Computed values

Q: What does HSE06 give for tetragonal AgAlGeSe4 in I-4?
A: The formation energy per atom is -0.58 eV per atom.

Task: estimate the PET-OMAD-S (machine-learned potential) result for rhombohedral TiZrCN in R3m.
Answer: formation energy per atom -1.45 eV per atom

Task: estimate the PBEsol result for rhombohedral iron palladium (FePd) in R-3m.
Answer: formation energy per atom 0.03 eV per atom

Task: estimate the DD-r²SCANH result for orthorhombic mercury oxide (-2.4% uniaxial deformation along [010]).
Answer: calculated energy band gap 2.28 eV
When unstrained HgO (Pnma) is measured, the band gap is 2.19 eV (photoconductivity).

Task: estimate the sX-LDA result for orthorhombic ordered Zn0.75Hg0.25Se0.5Te0.5 in Amm2 (constrained to the Cd3HgSe2Te2 lattice).
Answer: calculated energy band gap 0.56 eV

Task: estimate the LDA result for tetragonal CaMnO2 in P4/mmm (remark: not the ground state).
Answer: N(E) within ~0.2 eV of EF 0.353 states/eV per atom, mean magnitude of the group velocity on the Fermi surface 2.494 10⁵ m/s, spin polarization around the Fermi energy -59.36 % and maximum local spin moment 3.002 μ_B

Q: What does r²SCAN give for trigonal Ba2PbBr3I3 in P3?
A: The V/N is 36.1 Å³/atom.

Q: What does AM05 give for cubic LaAlF6 in Fm-3m (+2% uniaxial deformation along [110])?
A: The E(ε) − E(0) is 1.032 meV per atom and the uniaxial stress (+ tensile, − compressive) is 0.956 GPa.

Q: What does r²SCAN give for tetragonal MnFe9CoPt in I4/mmm (I4/mmm ordering, 0% unlike pairs)?
A: The calculated energy band gap is 0.00 eV.

Q: What does r²SCAN give for monoclinic Cu3Ni3Sn2 in Pm (+1.2% isotropic strain within the (010) plane)?
A: The longest Cu–neighbour distance in the first coordination sphere is 2.894 Å and the lattice strain perpendicular to the (010) planes is -1.053 %.

Q: What does PBEsol give for monoclinic TaHf5O12 in C2/m?
A: The V/N is 12.2 Å³/atom.

Task: estimate the GFN1-xTB (tight binding) result for monoclinic ordered Ge1.5Si1.5C in Pm (+1.5% equibiaxial strain in (001), other strain components zero).
Answer: calculated energy band gap 0.00 eV

Task: estimate the rVV10 result for C10H6B2F4N4 in C2/m (at 2 GPa) (remark: without LO-TO splitting).
Answer: highest phonon wavenumber at q = 0 (without LO–TO splitting) 3404 1/cm

Task: estimate the LAK result for C4H7BrINTe2 in Cc (remark: doubtful: it includes the strain energy of another functional's geometry).
Answer: formation energy per atom -0.11 eV per atom

Q: What does r²SCAN give for rhombohedral ScAuSe2 in R-3m?
A: The V/N is 21.8 Å³/atom.

Task: estimate the mBJ result for chalcopyrite zinc silicon phosphide in I-42d (+1.6% equibiaxial strain in (001), other strain components zero).
Answer: calculated direct band gap 2.052 eV
In the lab, unstrained ZnSiP2 (chalcopyrite, I-42d) shows a smallest direct gap of 2.96 eV (298 K, at Gamma).

Task: estimate the HSE06+D3(BJ) result for monoclinic C4H3Cl2NS in P21/c (1.5 GPa).
Answer: calculated energy band gap 4.06 eV

Q: What does r²SCAN give for orthorhombic Hf2NbSb in Ama2?
A: The formation energy per atom is -0.29 eV per atom.

Task: estimate the PBEsol result for monoclinic TiMoSe4 in Cm (remark: doubtful: it includes the strain energy of another functional's geometry).
Answer: formation energy per atom -0.81 eV per atom

Q: What does r²SCAN give for L12 PdCu3 in Pm-3m (-0.75% uniaxial deformation along [110])?
A: The E(ε) − E(0) is 0.389 meV per atom and the uniaxial stress (+ tensile, − compressive) is -1.269 GPa.

Task: estimate the r²SCAN result for monoclinic Cd7S5Se2 in C2/m.
Answer: formation energy per atom -0.72 eV per atom

Q: What does B3LYP give for Pb4Cu4TeSSe4 in P-1 (+2.4% biaxial strain in the (100) plane)?
A: The calculated energy band gap is 1.10 eV.

Q: What does HSEsol give for cubic NbRu2Zn in Fm-3m (constrained to the WRu2Zn lattice)?
A: The calculated energy band gap is 0.00 eV.

Task: estimate the PBEsol result for tetragonal Zr2CoPtCu2Al2 in P-4m2 (remark: without LO-TO splitting).
Answer: highest phonon wavenumber at q = 0 (without LO–TO splitting) 294 1/cm